First-principles data

Crystal	Space group	Functional	Result
TlCoCrF6	Cm	r²SCAN+U	dNN(Cr–F) 1.89 Å; dNN(Co–F) 2.01 Å; dNN(Tl–F) 2.74 Å
Sc4HfPt5	P4/mmm	DFT-r2SCAN	Vzz at the Hf nucleus 2.43 ×10²¹ V/m²; EFG asymmetry parameter η at the Hf site 0.00; magnitude of the Hf quadrupole coupling constant 198 MHz; highest Hf NQR frequency 42.4 MHz